Computed values

Compound  Space group  Case  Functional  Remark  Result
Sc12ZrIn3  P4/mmm, #123  Sn_In (site 2 of 2), substitution level 1/6  mBEEF  -  density of states within about 0.4 eV of the Fermi level 1.336 states/eV per atom
La9Al3O2  P-3m1, #164  -  HSE  -  density of states within about 0.4 eV of the Fermi level 0.649 states/eV per atom
HfW2TiO8  Immm, #71  -  r²SCAN  -  density of states within about 0.4 eV of the Fermi level 0.320 states/eV per atom
SrCa2YSe4  P2/m, #10  neutral Ca_Y, 32-atom host supercell  GGA-PBEsol  -  density of states within about 0.4 eV of the Fermi level 0.228 states/eV per atom
Sc2RuAl3  P63/mmc, #194  -  r2SCAN+SOC  -  density of states within about 0.4 eV of the Fermi level 0.570 states/eV per atom
Zr3Co2PdAl3  P31m, #157  -  HSE  -  density of states within about 0.4 eV of the Fermi level 0.382 states/eV per atom
Ca6MoO8  Fm-3m  neutral H interstitial, 30-atom cell  LDA  doubtful: the run may have ended in a false, metastable or unconverged electronic or spin state  density of states within about 0.4 eV of the Fermi level 0.474 states/eV per atom; net spin moment of the cell 0.000 μB; largest spin moment on one atom 0.000 μB
Cu3Al4  R-3m, #166  Sn_Al (next to 6 Al and 6 Cu), with 6.25% tin  HSE  -  density of states within about 0.4 eV of the Fermi level 0.264 states/eV per atom
YMn2Ge2  I4/mmm, #139  neutral Ge_i, 25-atom host supercell  HSE  -  density of states within about 0.4 eV of the Fermi level 0.315 states/eV per atom; spin polarisation near the Fermi level -38.44 %; net spin moment of the cell 37.91 μB; largest spin moment on one atom 4.028 μB
YRu2Ga2C  P4/mmm, #123  -  LDA  -  density of states within about 0.4 eV of the Fermi level 0.459 states/eV per atom
Ni4Si  I4/m  Zn substituting for Ni, 6.25% Zn  v2-sregTM  -  density of states within about 0.4 eV of the Fermi level 0.987 states/eV per atom
TiCu3S4  P-43m, #215  neutral Cu_i, 32-atom host supercell  HSE  -  density of states within about 0.4 eV of the Fermi level 0.567 states/eV per atom
Ti4CoCu3  I4mm, #107  neutral V_Ti (site 1 of 3), 32-atom host supercell  HSE12s  -  density of states within about 0.4 eV of the Fermi level 0.614 states/eV per atom
Sr2Pd4CuSi3  P-4m2  neutral Sr vacancy, 30-atom cell  GGA-PBEsol  -  density of states within about 0.4 eV of the Fermi level 0.510 states/eV per atom
Mg2YAg  F-43m, #216  -  HSE  -  density of states within about 0.4 eV of the Fermi level 0.489 states/eV per atom
Zr4NbC5  I4/mmm, #139  W_Zr (site 2 of 2), with 25% tungsten  GGA-PBEsol  -  density of states within about 0.4 eV of the Fermi level 0.324 states/eV per atom
Cu3Au-type MnPt3  -  Si_Pt, substitution level 1/24  LDA (VWN)  doubtful  density of states within about 0.4 eV of the Fermi level 0.703 states/eV per atom
YSc2Zn  P4/mmm, #123  -  GGA-PBEsol  -  density of states within about 0.4 eV of the Fermi level 1.265 states/eV per atom
Lu5Si3O  Fmmm, #69  -  GGA-PBEsol  -  density of states within about 0.4 eV of the Fermi level 0.615 states/eV per atom
V2NiAu  P4/mmm, #123  -  SG4  -  density of states within about 0.4 eV of the Fermi level 1.060 states/eV per atom
Ti3AgCu4  Pmm2  Au substituting for Ag, 1 in 4  SG4  -  density of states within about 0.4 eV of the Fermi level 0.828 states/eV per atom
Ta4N5  I4/m, #87  B_N (5-fold site), substitution level 1/20  r2SCAN+SOC  -  density of states within about 0.4 eV of the Fermi level 0.174 states/eV per atom
HfZrTi2As2  I4mm  neutral As-on-Zr antisite, 30-atom cell  r²SCAN  -  density of states within about 0.4 eV of the Fermi level 0.552 states/eV per atom
ZrNi2Si2  I4/mmm, #139  Hf_Zr, substitution level 1/5  SG4  -  density of states within about 0.4 eV of the Fermi level 0.599 states/eV per atom